DFT results

Q: What does PBEsol give for orthorhombic MgMn$_{2}$Hg$_{2}$Te$_{5}$ (space group #44) (remark: not the ground state)?
A: The θ$_{D}$^el is 146.8 K.